Relaxed structures from a DFT study of AlH3(N(CH3)3) adsorbed on Al-terminated RuAl(100) precovered with 1.9 chd per nm²

They can include metastable forms and reference structures, such as a clean host or a free molecule. Learned potentials proposed many of the starting structures, and made any amorphous part.

A slab (Al73C21H36NRu54), relaxed in rev-vdW-DF2 with the first 72 atoms held:
185
Lattice="12.6974 0 0 0 12.6974 0 0 0 27.5" pbc="T T F"
Al 0 0 6
Al 4.233 0 6
Al 8.465 0 6
Al 2.116 2.116 6
Al 6.349 2.116 6
Al 10.581 2.116 6
Al 0 4.233 6
Al 4.233 4.233 6
Al 8.465 4.233 6
Al 2.116 6.349 6
Al 6.349 6.349 6
Al 10.581 6.349 6
Al 0 8.465 6
Al 4.233 8.465 6
Al 8.465 8.465 6
Al 2.116 10.581 6
Al 6.349 10.581 6
Al 10.581 10.581 6
Ru 2.116 0 7.496
Ru 6.349 0 7.496
Ru 10.581 0 7.496
Ru 0 2.116 7.496
Ru 4.233 2.116 7.496
Ru 8.465 2.116 7.496
Ru 2.116 4.233 7.496
Ru 6.349 4.233 7.496
Ru 10.581 4.233 7.496
Ru 0 6.349 7.496
Ru 4.233 6.349 7.496
Ru 8.465 6.349 7.496
Ru 2.116 8.465 7.496
Ru 6.349 8.465 7.496
Ru 10.581 8.465 7.496
Ru 0 10.581 7.496
Ru 4.233 10.581 7.496
Ru 8.465 10.581 7.496
Al 0 0 8.993
Al 4.233 0 8.993
Al 8.465 0 8.993
Al 2.116 2.116 8.993
Al 6.349 2.116 8.993
Al 10.581 2.116 8.993
Al 0 4.233 8.993
Al 4.233 4.233 8.993
Al 8.465 4.233 8.993
Al 2.116 6.349 8.993
Al 6.349 6.349 8.993
Al 10.581 6.349 8.993
Al 0 8.465 8.993
Al 4.233 8.465 8.993
Al 8.465 8.465 8.993
Al 2.116 10.581 8.993
Al 6.349 10.581 8.993
Al 10.581 10.581 8.993
Ru 2.116 0 10.489
Ru 6.349 0 10.489
Ru 10.581 0 10.489
Ru 0 2.116 10.489
Ru 4.233 2.116 10.489
Ru 8.465 2.116 10.489
Ru 2.116 4.233 10.489
Ru 6.349 4.233 10.489
Ru 10.581 4.233 10.489
Ru 0 6.349 10.489
Ru 4.233 6.349 10.489
Ru 8.465 6.349 10.489
Ru 2.116 8.465 10.489
Ru 6.349 8.465 10.489
Ru 10.581 8.465 10.489
Ru 0 10.581 10.489
Ru 4.233 10.581 10.489
Ru 8.465 10.581 10.489
Al 2.103 10.577 11.932
Al 4.248 0.009 11.97
Al 12.688 0.006 11.961
Al 2.118 2.141 11.974
Al 6.333 2.114 11.952
Al 10.591 2.118 11.975
Al 0.014 4.232 11.989
Al 4.218 4.231 12.012
Al 8.472 4.238 11.968
Al 2.12 6.317 11.988
Al 6.357 6.348 11.966
Al 10.576 6.347 11.97
Al 0.009 8.46 11.954
Al 4.229 8.452 11.962
Al 8.451 8.467 11.964
Al 6.372 10.583 11.963
Al 10.563 10.595 11.972
Al 8.47 12.692 11.976
Ru 4.235 2.08 13.546
Ru 8.475 2.117 13.452
Ru 12.675 2.13 13.51
Ru 6.386 4.233 13.521
Ru 10.554 4.277 13.545
Ru 4.237 6.376 13.537
Ru 12.674 6.35 13.494
Ru 2.124 8.469 13.485
Ru 6.317 8.483 13.495
Ru 10.585 8.473 13.451
Ru 4.242 10.577 13.453
Ru 12.658 10.57 13.497
Ru 2.147 12.676 13.481
Ru 6.355 12.678 13.51
Ru 8.503 6.299 13.561
Ru 8.477 10.636 13.566
Ru 10.557 12.67 13.554
Ru 2.125 4.232 13.706
Al 6.368 2.098 14.722
Al 8.457 8.463 14.692
Al 2.104 10.57 14.692
Al 0.004 12.691 14.735
Al 2.1 2.019 14.767
Al 10.553 2.127 14.832
Al 6.365 6.371 14.758
Al 2.098 6.468 14.834
Al 12.683 8.452 14.828
Al 4.349 4.244 14.88
Al 12.599 4.265 14.873
Al 6.339 10.587 14.856
Al 8.455 0.09 15.009
Al 8.48 4.14 15.041
Al 10.597 6.458 15.036
Al 4.212 8.532 14.97
Al 10.565 10.506 15.003
Al 4.261 12.587 15.021
Al 2.124 4.359 16.366
H 0.33 4.371 16.575
H 3.929 4.381 16.575
H 2.117 6.062 16.63
H 2.269 9.951 16.64
H 6.561 1.57 16.716
H 8.667 9.033 16.663
C 10.923 6.957 17.047
C 4.541 12.039 17.037
C 8.567 0.716 17.079
C 9.987 2.784 17.11
C 8.802 3.679 17.057
C 12.099 7.872 17.1
C 4.249 9.081 17.055
C 10.644 9.915 17.072
C 5.711 11.11 17.101
C 9.852 1.411 17.175
H 10.982 3.221 17.246
C 11.935 9.243 17.182
C 5.537 9.741 17.191
H 10.752 0.8 17.31
H 0.401 7.456 17.278
H 6.42 9.112 17.347
H 0.124 9.868 17.333
H 6.706 11.514 17.312
H 4.831 0.285 17.531
C 7.363 1.575 17.506
H 9.07 4.656 17.498
H 11.206 5.99 17.505
H 4.241 8.096 17.549
C 9.447 9.044 17.475
C 3.05 9.951 17.45
H 2.92 1.609 17.65
H 10.657 10.881 17.603
H 8.611 12.461 17.633
H 2.452 12.01 17.733
H 6.739 3.633 17.795
H 8.854 6.983 17.786
C 3.375 11.408 17.83
C 7.667 3.038 17.879
C 9.774 7.59 17.863
H 0.57 2.168 17.972
H 4.186 2.808 18.035
C 3.21 2.411 18.343
N 2.193 3.493 18.291
H 2.496 9.475 18.28
H 8.893 9.525 18.302
H 6.84 1.091 18.351
C 0.884 2.926 18.704
H 0.129 3.722 18.732
H 7.957 3.057 18.948
H 3.554 4.985 18.925
H 10.062 7.588 18.932
H 3.643 11.416 18.906
C 2.582 4.575 19.231
H 1.829 5.373 19.202
H 3.275 2.003 19.366
H 0.975 2.463 19.701
H 2.656 4.174 20.257

A slab (Al73C21H36NRu54), relaxed in rev-vdW-DF2 with the first 72 atoms held:
185
Lattice="12.6974 0 0 0 12.6974 0 0 0 27.5" pbc="T T F"
Al 0 0 6
Al 4.233 0 6
Al 8.465 0 6
Al 2.116 2.116 6
Al 6.349 2.116 6
Al 10.581 2.116 6
Al 0 4.233 6
Al 4.233 4.233 6
Al 8.465 4.233 6
Al 2.116 6.349 6
Al 6.349 6.349 6
Al 10.581 6.349 6
Al 0 8.465 6
Al 4.233 8.465 6
Al 8.465 8.465 6
Al 2.116 10.581 6
Al 6.349 10.581 6
Al 10.581 10.581 6
Ru 2.116 0 7.496
Ru 6.349 0 7.496
Ru 10.581 0 7.496
Ru 0 2.116 7.496
Ru 4.233 2.116 7.496
Ru 8.465 2.116 7.496
Ru 2.116 4.233 7.496
Ru 6.349 4.233 7.496
Ru 10.581 4.233 7.496
Ru 0 6.349 7.496
Ru 4.233 6.349 7.496
Ru 8.465 6.349 7.496
Ru 2.116 8.465 7.496
Ru 6.349 8.465 7.496
Ru 10.581 8.465 7.496
Ru 0 10.581 7.496
Ru 4.233 10.581 7.496
Ru 8.465 10.581 7.496
Al 0 0 8.993
Al 4.233 0 8.993
Al 8.465 0 8.993
Al 2.116 2.116 8.993
Al 6.349 2.116 8.993
Al 10.581 2.116 8.993
Al 0 4.233 8.993
Al 4.233 4.233 8.993
Al 8.465 4.233 8.993
Al 2.116 6.349 8.993
Al 6.349 6.349 8.993
Al 10.581 6.349 8.993
Al 0 8.465 8.993
Al 4.233 8.465 8.993
Al 8.465 8.465 8.993
Al 2.116 10.581 8.993
Al 6.349 10.581 8.993
Al 10.581 10.581 8.993
Ru 2.116 0 10.489
Ru 6.349 0 10.489
Ru 10.581 0 10.489
Ru 0 2.116 10.489
Ru 4.233 2.116 10.489
Ru 8.465 2.116 10.489
Ru 2.116 4.233 10.489
Ru 6.349 4.233 10.489
Ru 10.581 4.233 10.489
Ru 0 6.349 10.489
Ru 4.233 6.349 10.489
Ru 8.465 6.349 10.489
Ru 2.116 8.465 10.489
Ru 6.349 8.465 10.489
Ru 10.581 8.465 10.489
Ru 0 10.581 10.489
Ru 4.233 10.581 10.489
Ru 8.465 10.581 10.489
Al 10.6 6.349 11.945
Al 12.69 8.464 11.942
Al 8.486 0.001 12.015
Al 2.112 2.12 11.957
Al 6.366 2.115 11.96
Al 10.563 2.096 11.975
Al 0.016 4.232 11.96
Al 4.232 4.234 11.977
Al 8.457 4.219 11.971
Al 2.116 6.342 11.97
Al 6.326 6.349 11.955
Al 4.252 8.461 11.983
Al 8.451 8.476 11.963
Al 2.125 10.584 11.965
Al 6.346 10.585 11.969
Al 10.579 10.614 11.986
Al 4.23 12.687 11.97
Al 12.686 12.696 11.981
Ru 6.323 0.017 13.514
Ru 0.002 2.101 13.483
Ru 4.242 2.111 13.454
Ru 6.351 4.218 13.509
Ru 10.562 4.272 13.483
Ru 0.023 6.343 13.528
Ru 4.191 6.305 13.538
Ru 8.471 6.35 13.45
Ru 10.548 8.446 13.465
Ru 2.129 8.463 13.452
Ru 6.364 8.466 13.523
Ru 8.472 10.546 13.539
Ru 0.027 10.593 13.491
Ru 4.206 10.606 13.547
Ru 2.151 12.649 13.545
Ru 8.436 2.15 13.565
Ru 2.153 4.286 13.571
Ru 10.587 0.002 13.716
Al 2.13 2.123 14.7
Al 0.004 4.22 14.743
Al 6.334 6.338 14.702
Al 12.689 8.473 14.687
Al 10.569 2.226 14.752
Al 10.576 6.375 14.829
Al 4.224 8.448 14.834
Al 10.611 10.448 14.832
Al 6.339 10.587 14.755
Al 6.311 2.134 14.867
Al 0.115 12.675 14.883
Al 8.362 12.68 14.874
Al 4.225 0.068 14.998
Al 4.253 4.14 15.032
Al 8.457 4.336 14.993
Al 8.464 8.384 15.013
Al 2.105 10.486 14.997
Al 2.114 6.456 15.055
Al 10.584 12.561 16.358
H 10.617 10.862 16.634
H 8.792 12.54 16.575
H 12.403 12.572 16.578
H 2.269 1.476 16.667
H 6.596 5.855 16.695
H 0.188 9.002 16.682
C 8.823 7.958 17.033
C 4.273 0.652 17.075
C 5.698 2.715 17.126
C 4.521 3.621 17.054
C 8.599 4.998 17.058
C 2.454 6.944 17.056
C 10.012 7.075 17.091
C 3.63 7.86 17.102
C 2.17 9.897 17.073
C 5.554 1.341 17.2
C 9.885 5.701 17.152
H 11.005 7.512 17.241
C 3.464 9.23 17.187
H 6.451 0.727 17.338
H 6.692 3.139 17.301
H 10.791 5.103 17.304
H 4.628 7.447 17.286
H 4.352 9.856 17.334
C 3.059 1.508 17.467
H 4.776 4.582 17.534
C 7.394 5.855 17.49
H 2.739 5.978 17.511
H 9.084 8.947 17.451
C 0.975 9.023 17.487
H 11.171 2.707 17.634
H 8.649 4.059 17.634
H 2.177 10.871 17.589
H 4.292 12.383 17.603
H 2.427 3.57 17.711
C 3.352 2.977 17.832
H 0.406 6.957 17.839
H 6.773 7.91 17.806
H 12.563 1.619 17.911
C 7.701 7.314 17.869
C 1.318 7.577 17.887
H 8.903 1.904 18.022
N 10.661 0.751 18.278
H 2.527 1.03 18.311
C 11.578 1.921 18.289
H 6.866 5.368 18.328
H 0.423 9.508 18.313
C 9.322 1.192 18.745
H 8.652 0.327 18.812
H 3.603 3.007 18.911
H 8.005 7.325 18.934
H 12.185 12.1 18.861
H 1.629 7.591 18.95
H 10.52 11.543 19.199
C 11.19 12.413 19.204
H 11.672 2.315 19.315
H 9.41 1.674 19.733
H 11.26 0.125 20.226

A slab (Al73C21H36NRu54), relaxed in rev-vdW-DF2 with the first 72 atoms held:
185
Lattice="12.6974 0 0 0 12.6974 0 0 0 27.5" pbc="T T F"
Al 0 0 6
Al 4.233 0 6
Al 8.465 0 6
Al 2.116 2.116 6
Al 6.349 2.116 6
Al 10.581 2.116 6
Al 0 4.233 6
Al 4.233 4.233 6
Al 8.465 4.233 6
Al 2.116 6.349 6
Al 6.349 6.349 6
Al 10.581 6.349 6
Al 0 8.465 6
Al 4.233 8.465 6
Al 8.465 8.465 6
Al 2.116 10.581 6
Al 6.349 10.581 6
Al 10.581 10.581 6
Ru 2.116 0 7.496
Ru 6.349 0 7.496
Ru 10.581 0 7.496
Ru 0 2.116 7.496
Ru 4.233 2.116 7.496
Ru 8.465 2.116 7.496
Ru 2.116 4.233 7.496
Ru 6.349 4.233 7.496
Ru 10.581 4.233 7.496
Ru 0 6.349 7.496
Ru 4.233 6.349 7.496
Ru 8.465 6.349 7.496
Ru 2.116 8.465 7.496
Ru 6.349 8.465 7.496
Ru 10.581 8.465 7.496
Ru 0 10.581 7.496
Ru 4.233 10.581 7.496
Ru 8.465 10.581 7.496
Al 0 0 8.993
Al 4.233 0 8.993
Al 8.465 0 8.993
Al 2.116 2.116 8.993
Al 6.349 2.116 8.993
Al 10.581 2.116 8.993
Al 0 4.233 8.993
Al 4.233 4.233 8.993
Al 8.465 4.233 8.993
Al 2.116 6.349 8.993
Al 6.349 6.349 8.993
Al 10.581 6.349 8.993
Al 0 8.465 8.993
Al 4.233 8.465 8.993
Al 8.465 8.465 8.993
Al 2.116 10.581 8.993
Al 6.349 10.581 8.993
Al 10.581 10.581 8.993
Ru 2.116 0 10.489
Ru 6.349 0 10.489
Ru 10.581 0 10.489
Ru 0 2.116 10.489
Ru 4.233 2.116 10.489
Ru 8.465 2.116 10.489
Ru 2.116 4.233 10.489
Ru 6.349 4.233 10.489
Ru 10.581 4.233 10.489
Ru 0 6.349 10.489
Ru 4.233 6.349 10.489
Ru 8.465 6.349 10.489
Ru 2.116 8.465 10.489
Ru 6.349 8.465 10.489
Ru 10.581 8.465 10.489
Ru 0 10.581 10.489
Ru 4.233 10.581 10.489
Ru 8.465 10.581 10.489
Al 2.103 10.577 11.932
Al 4.248 0.009 11.97
Al 12.688 0.006 11.96
Al 2.118 2.141 11.974
Al 6.333 2.114 11.951
Al 10.591 2.118 11.975
Al 0.014 4.232 11.989
Al 4.218 4.231 12.012
Al 8.472 4.238 11.968
Al 2.12 6.317 11.988
Al 6.357 6.348 11.966
Al 10.576 6.347 11.97
Al 0.009 8.46 11.954
Al 4.229 8.452 11.962
Al 8.451 8.467 11.964
Al 6.372 10.583 11.963
Al 10.563 10.595 11.972
Al 8.47 12.692 11.975
Ru 4.235 2.08 13.546
Ru 8.475 2.117 13.451
Ru 12.675 2.13 13.51
Ru 6.386 4.233 13.52
Ru 10.554 4.278 13.545
Ru 4.237 6.376 13.537
Ru 12.674 6.35 13.494
Ru 2.123 8.469 13.485
Ru 6.317 8.483 13.495
Ru 10.585 8.473 13.451
Ru 4.242 10.577 13.453
Ru 12.658 10.57 13.497
Ru 2.147 12.676 13.481
Ru 6.355 12.678 13.51
Ru 8.503 6.299 13.561
Ru 8.477 10.636 13.566
Ru 10.558 12.67 13.554
Ru 2.125 4.232 13.706
Al 6.368 2.098 14.722
Al 8.457 8.464 14.692
Al 2.104 10.57 14.692
Al 0.004 12.691 14.734
Al 2.1 2.018 14.767
Al 10.553 2.127 14.832
Al 6.365 6.371 14.758
Al 2.098 6.468 14.835
Al 12.683 8.452 14.828
Al 4.349 4.244 14.88
Al 12.599 4.265 14.873
Al 6.339 10.587 14.856
Al 8.455 0.09 15.009
Al 8.48 4.141 15.041
Al 10.598 6.458 15.036
Al 4.211 8.532 14.97
Al 10.565 10.506 15.003
Al 4.262 12.587 15.021
Al 2.124 4.357 16.366
H 0.331 4.372 16.576
H 3.928 4.384 16.576
H 2.117 6.06 16.63
H 2.27 9.955 16.64
H 6.561 1.57 16.716
H 8.667 9.033 16.663
C 10.923 6.957 17.047
C 4.545 12.038 17.036
C 8.567 0.716 17.078
C 9.986 2.785 17.109
C 8.802 3.679 17.057
C 12.099 7.871 17.1
C 4.248 9.08 17.056
C 10.645 9.915 17.072
C 5.714 11.107 17.099
C 9.853 1.412 17.174
H 10.981 3.222 17.244
C 11.936 9.243 17.182
C 5.537 9.738 17.191
H 10.753 0.801 17.309
H 0.401 7.455 17.278
H 6.419 9.107 17.347
H 0.125 9.868 17.333
H 6.71 11.508 17.311
H 4.838 0.283 17.53
C 7.363 1.575 17.506
H 9.069 4.656 17.498
H 11.206 5.99 17.505
H 4.238 8.095 17.549
C 9.447 9.044 17.475
C 3.052 9.953 17.451
H 2.976 1.621 17.642
H 10.657 10.881 17.603
H 8.612 12.461 17.633
H 2.458 12.013 17.736
H 6.738 3.633 17.794
H 8.854 6.983 17.786
C 3.379 11.409 17.831
H 0.601 2.12 17.933
C 7.666 3.038 17.879
C 9.774 7.59 17.863
H 4.202 2.848 18.063
C 3.231 2.424 18.348
N 2.188 3.479 18.286
H 2.496 9.478 18.28
H 8.893 9.525 18.302
H 6.84 1.091 18.35
C 0.887 2.879 18.676
H 0.114 3.655 18.702
H 7.956 3.057 18.948
H 3.5 5.004 18.946
H 10.062 7.589 18.932
H 3.649 11.415 18.906
C 2.535 4.567 19.236
H 1.763 5.346 19.198
H 3.285 2.009 19.369
H 0.977 2.408 19.669
H 2.604 4.164 20.261

A slab (Al73C21H36NRu54), relaxed in rev-vdW-DF2 with the first 72 atoms held:
185
Lattice="12.6974 0 0 0 12.6974 0 0 0 27.5" pbc="T T F"
Al 0 0 6
Al 4.233 0 6
Al 8.465 0 6
Al 2.116 2.116 6
Al 6.349 2.116 6
Al 10.581 2.116 6
Al 0 4.233 6
Al 4.233 4.233 6
Al 8.465 4.233 6
Al 2.116 6.349 6
Al 6.349 6.349 6
Al 10.581 6.349 6
Al 0 8.465 6
Al 4.233 8.465 6
Al 8.465 8.465 6
Al 2.116 10.581 6
Al 6.349 10.581 6
Al 10.581 10.581 6
Ru 2.116 0 7.496
Ru 6.349 0 7.496
Ru 10.581 0 7.496
Ru 0 2.116 7.496
Ru 4.233 2.116 7.496
Ru 8.465 2.116 7.496
Ru 2.116 4.233 7.496
Ru 6.349 4.233 7.496
Ru 10.581 4.233 7.496
Ru 0 6.349 7.496
Ru 4.233 6.349 7.496
Ru 8.465 6.349 7.496
Ru 2.116 8.465 7.496
Ru 6.349 8.465 7.496
Ru 10.581 8.465 7.496
Ru 0 10.581 7.496
Ru 4.233 10.581 7.496
Ru 8.465 10.581 7.496
Al 0 0 8.993
Al 4.233 0 8.993
Al 8.465 0 8.993
Al 2.116 2.116 8.993
Al 6.349 2.116 8.993
Al 10.581 2.116 8.993
Al 0 4.233 8.993
Al 4.233 4.233 8.993
Al 8.465 4.233 8.993
Al 2.116 6.349 8.993
Al 6.349 6.349 8.993
Al 10.581 6.349 8.993
Al 0 8.465 8.993
Al 4.233 8.465 8.993
Al 8.465 8.465 8.993
Al 2.116 10.581 8.993
Al 6.349 10.581 8.993
Al 10.581 10.581 8.993
Ru 2.116 0 10.489
Ru 6.349 0 10.489
Ru 10.581 0 10.489
Ru 0 2.116 10.489
Ru 4.233 2.116 10.489
Ru 8.465 2.116 10.489
Ru 2.116 4.233 10.489
Ru 6.349 4.233 10.489
Ru 10.581 4.233 10.489
Ru 0 6.349 10.489
Ru 4.233 6.349 10.489
Ru 8.465 6.349 10.489
Ru 2.116 8.465 10.489
Ru 6.349 8.465 10.489
Ru 10.581 8.465 10.489
Ru 0 10.581 10.489
Ru 4.233 10.581 10.489
Ru 8.465 10.581 10.489
Al 2.104 10.573 11.932
Al 4.251 0.011 11.967
Al 12.683 0.005 11.957
Al 2.118 2.143 11.969
Al 6.336 2.111 11.952
Al 10.589 2.118 11.975
Al 0.014 4.233 11.989
Al 4.218 4.237 12.011
Al 8.474 4.237 11.968
Al 2.118 6.32 11.991
Al 6.356 6.345 11.964
Al 10.578 6.347 11.97
Al 0.013 8.457 11.957
Al 4.225 8.455 11.964
Al 8.452 8.469 11.964
Al 6.372 10.585 11.963
Al 10.562 10.594 11.973
Al 8.467 12.693 11.977
Ru 4.238 2.087 13.537
Ru 8.475 2.116 13.455
Ru 12.675 2.131 13.506
Ru 6.388 4.233 13.517
Ru 10.555 4.277 13.548
Ru 12.673 6.348 13.5
Ru 4.236 6.385 13.539
Ru 2.128 8.471 13.503
Ru 6.314 8.48 13.485
Ru 10.587 8.473 13.452
Ru 4.241 10.582 13.454
Ru 12.659 10.569 13.493
Ru 2.143 12.678 13.464
Ru 6.354 12.675 13.522
Ru 8.505 6.299 13.559
Ru 8.478 10.637 13.572
Ru 10.553 12.67 13.557
Ru 2.124 4.23 13.703
Al 6.367 2.1 14.723
Al 8.454 8.462 14.689
Al 2.103 10.569 14.693
Al 0.003 12.692 14.725
Al 2.107 2.013 14.755
Al 10.553 2.127 14.835
Al 6.366 6.37 14.754
Al 2.097 6.46 14.84
Al 12.685 8.453 14.831
Al 4.352 4.252 14.872
Al 12.601 4.259 14.878
Al 6.336 10.571 14.852
Al 8.45 0.092 15.018
Al 8.478 4.141 15.04
Al 10.598 6.458 15.039
Al 4.213 8.545 15.008
Al 10.572 10.506 15.006
Al 4.252 12.605 14.991
Al 2.142 4.343 16.364
H 0.336 4.325 16.587
H 3.932 4.382 16.56
H 2.125 6.042 16.639
H 2.287 11.163 16.648
H 6.528 1.567 16.725
H 8.708 9.029 16.661
C 4.481 8.978 17.038
C 4.311 11.95 17.05
C 8.54 0.722 17.089
C 9.966 2.786 17.121
C 8.786 3.684 17.058
C 10.93 6.948 17.054
C 12.114 7.849 17.099
C 5.678 9.839 17.127
C 10.682 9.909 17.07
C 9.827 1.414 17.191
C 11.969 9.223 17.173
C 5.58 11.215 17.169
H 10.724 0.8 17.331
H 10.96 3.225 17.264
H 0.414 7.423 17.267
H 6.66 9.385 17.29
H 0.167 9.837 17.317
H 6.492 11.792 17.34
C 7.335 1.585 17.511
H 9.052 4.661 17.499
H 11.205 5.976 17.506
H 4.701 7.987 17.477
C 9.48 9.047 17.48
C 3.077 11.122 17.451
H 4.372 0.19 17.627
H 10.707 10.873 17.607
H 8.579 12.466 17.643
H 1.686 1.48 17.666
H 2.394 9.075 17.706
H 6.713 3.647 17.768
H 8.868 6.996 17.811
C 3.332 9.646 17.822
C 7.638 3.052 17.87
C 9.795 7.593 17.877
H 3.923 2.361 18.005
H 0.259 2.52 17.958
C 1.261 2.257 18.32
N 2.134 3.459 18.288
H 8.925 9.538 18.299
H 2.549 11.613 18.29
H 6.816 1.112 18.365
C 3.496 3.067 18.73
H 4.141 3.952 18.775
H 7.915 3.081 18.943
H 0.575 4.76 18.898
H 10.092 7.596 18.944
H 3.584 9.615 18.9
C 1.587 4.48 19.22
H 2.227 5.372 19.2
H 1.194 1.869 19.351
H 3.442 2.592 19.725
H 1.552 4.074 20.245

A slab (Al73C21H36NRu54), relaxed in rev-vdW-DF2 with the first 72 atoms held:
185
Lattice="12.6974 0 0 0 12.6974 0 0 0 32.5" pbc="T T F"
Al 0 0 6
Al 4.233 0 6
Al 8.465 0 6
Al 2.116 2.116 6
Al 6.349 2.116 6
Al 10.581 2.116 6
Al 0 4.233 6
Al 4.233 4.233 6
Al 8.465 4.233 6
Al 2.116 6.349 6
Al 6.349 6.349 6
Al 10.581 6.349 6
Al 0 8.465 6
Al 4.233 8.465 6
Al 8.465 8.465 6
Al 2.116 10.581 6
Al 6.349 10.581 6
Al 10.581 10.581 6
Ru 2.116 0 7.496
Ru 6.349 0 7.496
Ru 10.581 0 7.496
Ru 0 2.116 7.496
Ru 4.233 2.116 7.496
Ru 8.465 2.116 7.496
Ru 2.116 4.233 7.496
Ru 6.349 4.233 7.496
Ru 10.581 4.233 7.496
Ru 0 6.349 7.496
Ru 4.233 6.349 7.496
Ru 8.465 6.349 7.496
Ru 2.116 8.465 7.496
Ru 6.349 8.465 7.496
Ru 10.581 8.465 7.496
Ru 0 10.581 7.496
Ru 4.233 10.581 7.496
Ru 8.465 10.581 7.496
Al 0 0 8.993
Al 4.233 0 8.993
Al 8.465 0 8.993
Al 2.116 2.116 8.993
Al 6.349 2.116 8.993
Al 10.581 2.116 8.993
Al 0 4.233 8.993
Al 4.233 4.233 8.993
Al 8.465 4.233 8.993
Al 2.116 6.349 8.993
Al 6.349 6.349 8.993
Al 10.581 6.349 8.993
Al 0 8.465 8.993
Al 4.233 8.465 8.993
Al 8.465 8.465 8.993
Al 2.116 10.581 8.993
Al 6.349 10.581 8.993
Al 10.581 10.581 8.993
Ru 2.116 0 10.489
Ru 6.349 0 10.489
Ru 10.581 0 10.489
Ru 0 2.116 10.489
Ru 4.233 2.116 10.489
Ru 8.465 2.116 10.489
Ru 2.116 4.233 10.489
Ru 6.349 4.233 10.489
Ru 10.581 4.233 10.489
Ru 0 6.349 10.489
Ru 4.233 6.349 10.489
Ru 8.465 6.349 10.489
Ru 2.116 8.465 10.489
Ru 6.349 8.465 10.489
Ru 10.581 8.465 10.489
Ru 0 10.581 10.489
Ru 4.233 10.581 10.489
Ru 8.465 10.581 10.489
Al 6.34 6.352 11.948
Al 0.019 0.002 11.962
Al 8.459 0 11.963
Al 2.114 2.113 11.975
Al 6.363 2.115 11.957
Al 10.571 2.128 11.975
Al 4.231 4.228 11.957
Al 8.476 4.225 11.972
Al 12.692 4.235 11.969
Al 2.106 6.339 11.969
Al 10.6 6.346 11.989
Al 4.251 8.47 11.962
Al 8.462 8.467 11.971
Al 12.678 8.465 11.958
Al 2.115 10.591 11.976
Al 6.355 10.579 11.964
Al 10.582 10.58 11.977
Al 4.217 12.694 11.963
Ru 6.344 0.003 13.499
Ru 10.592 0.009 13.459
Ru 4.237 2.113 13.521
Ru 12.67 2.106 13.502
Ru 6.38 4.225 13.502
Ru 0.016 6.346 13.536
Ru 8.476 6.348 13.463
Ru 4.202 6.357 13.494
Ru 2.125 8.463 13.455
Ru 6.367 8.466 13.531
Ru 10.54 8.5 13.533
Ru 0.006 10.603 13.513
Ru 4.21 10.568 13.525
Ru 8.497 2.162 13.582
Ru 10.553 4.201 13.561
Ru 2.12 4.272 13.558
Ru 8.498 10.531 13.559
Ru 2.104 12.654 13.585
Al 2.093 2.119 14.74
Al 6.343 6.349 14.71
Al 12.681 8.48 14.705
Al 8.484 12.693 14.712
Al 6.369 2.122 14.773
Al 12.676 4.223 14.766
Al 4.263 4.253 14.751
Al 10.572 6.363 14.847
Al 4.226 8.45 14.845
Al 6.355 10.577 14.752
Al 4.231 12.677 14.779
Al 12.663 0.002 14.867
Al 10.582 2.043 15.044
Al 8.47 4.333 15.029
Al 2.114 6.446 15.029
Al 2.098 10.472 15.007
Al 10.606 10.663 14.999
Al 8.463 8.37 15.052
H 6.541 5.824 16.686
H 0.213 8.946 16.705
H 8.68 12.115 16.665
C 2.478 6.877 17.037
C 12.075 0.718 17.128
C 10.878 1.587 17.066
C 8.538 4.949 17.078
C 9.975 7.007 17.117
C 3.655 7.782 17.095
C 8.791 7.907 17.059
C 2.207 9.832 17.071
C 10.701 11.308 17.056
C 9.828 5.635 17.191
C 3.502 9.154 17.17
C 11.969 12.038 17.167
H 0.366 1.165 17.286
H 4.652 7.364 17.268
H 10.969 7.431 17.299
H 4.393 9.771 17.33
H 0.184 11.457 17.324
H 10.717 5.021 17.368
H 11.109 2.562 17.532
C 7.334 5.813 17.49
H 2.755 5.895 17.463
H 9.057 8.88 17.509
C 1.014 8.956 17.498
C 9.473 12.136 17.465
H 8.569 3.997 17.633
H 10.76 10.359 17.613
H 2.241 10.784 17.627
H 8.802 1.481 17.772
H 0.428 6.89 17.817
H 6.738 7.873 17.83
C 9.741 0.906 17.855
C 7.657 7.263 17.885
C 1.346 7.502 17.877
H 6.794 5.324 18.321
H 0.48 9.429 18.341
H 8.941 11.631 18.292
H 10.025 0.918 18.926
H 7.96 7.252 18.949
H 1.652 7.495 18.94
H 10.564 3.908 19.947
H 9.04 1.722 20.754
H 8.227 5.103 20.781
Al 9.741 4.66 21.11
H 7.576 2.555 21.348
C 8.513 2.071 21.651
H 11.158 2.079 21.836
H 10.579 5.601 22.112
H 8.29 1.211 22.306
N 9.362 3.056 22.362
C 10.648 2.428 22.742
H 11.278 3.175 23.241
H 7.718 4.018 23.272
H 10.476 1.575 23.421
C 8.661 3.542 23.571
H 9.289 4.284 24.079
H 8.448 2.704 24.258
